First-principles data

2H-AlN, germanium-silicon pair (GeAl–SiAl), charge +1, spin 1/2, about Cs symmetry, nucleus: N with 1 Si at 1.72 Å, 2 Al at 1.89 Å and 1 Ge at 2.24 Å, 2.24 Å from the atom with the most spin / PBEsol on HSE06 geometries (remark: this charge is never the stable one) / ¹⁴N Fermi contact hyperfine constant: 84.4 MHz / axial part b of the ¹⁴N hyperfine interaction (A∥ = a_iso + 2b): 9.03 MHz / ¹⁴N NQCC: -0.84 MHz / atomic spin population (Voronoi partitioning): 0.207 electrons
h-BN, nitrogen-vacancy pair (NB–VB), at the measured lattice, charge +1, spin 1, about C2v symmetry, nucleus: N with 2 N at 1.36 to 1.39 Å, part of the defect and with the most spin, mean of 2 alike / r2SCAN on HSE06 geometries (remark: in a test radical the isotropic part was over 25% off the all-electron value) / ¹⁴N Fermi contact hyperfine constant: 26.2 MHz / axial part b of the ¹⁴N hyperfine interaction (A∥ = a_iso + 2b): 18.2 MHz